Calculated properties

Ba2FeInO5 (Cmc2_1) by r²SCAN+U → rms displacement along one axis at 298 K (Ba) 0.091 Å, rms displacement along one axis at 298 K (Fe) 0.082 Å, rms displacement along one axis at 298 K (In) 0.079 Å, rms displacement along one axis at 298 K (O) 0.095 Å
FeCo7Rh2 (P-1) by r²SCAN+SOC → magnetic anisotropy constant 0.097 MJ/m³, magnetic anisotropy energy 0.0089 meV per magnetic atom, magnetic anisotropy field 0.14 T, magnetic hardness parameter 0.20, bound on the energy product 179 kJ/m³
FePd2Pt6 (P4_2/mnm) by DFT-r2SCAN → field gradient Vzz (Fe) -0.54 ×10²¹ V/m², field gradient Vzz (Pd) -0.66 ×10²¹ V/m², quadrupole coupling size (Pd) 10.5 MHz, highest NQR line (Pd) 3.12 MHz
Ag4AuPd3 (Immm), 197Au Mössbauer spectrum by DFT-r2SCAN → quadrupole splitting (Au) 0.97 mm/s, field gradient Vzz (Au) 8.80 ×10²¹ V/m², field gradient's asymmetry (Au) 0.49
O6TaYb3 (C2/m) by DFT-r2SCAN → mean Bader charge (Yb) 1.81 e, mean Bader charge (Ta) 2.97 e, mean Bader charge (O) -1.40 e
BBaF10P (P-62m), electrons by HSE06+SOC → Seebeck coefficient at 900 K (doping 1e+21 per cm³) -34 μV/K
IrRhSnZr (F-43m), 193Ir Mössbauer spectrum by DFT-r2SCAN → quadrupole splitting (Ir) 0.03 mm/s, field gradient Vzz (Ir) 0.22 ×10²¹ V/m², field gradient's asymmetry (Ir) 0.00
AgNiO4Pd (Imma) by r²SCAN+U → energy above hull 34 meV/atom